First-principles data

Crystal  Symmetry  Case  Method  Result
BaSiO3  P212121  interstitial H  r2SCAN, against HSE06's band edges  defect's donor level, below the conduction-band bottom 2.09 eV; defect's acceptor level, above the valence-band top 4.29 eV; defect's deepest level, from the nearer band edge 2.09 eV; formation energy of interstitial H⁺ at the valence-band top, from H2 gas -2.26 eV
beryllium aluminum oxide  Fd-3m, #227  Ag at an interstitial site (Ag_i)  r2SCAN, against HSE06's band edges  defect's donor level, below the conduction-band bottom 1.74 eV; defect's acceptor level, above the valence-band top 7.56 eV; defect's deepest level, from the nearer band edge 1.74 eV